Calculated properties

At the DFT (r2SCAN) level, SrPbTi2O6 (Fm-3m) shows a formation energy from the elements of -3.00 eV/atom.

At the DFT (r2SCAN) level, Cd2CuSe2I (No. 156) shows a formation energy from the elements of -0.56 eV/atom.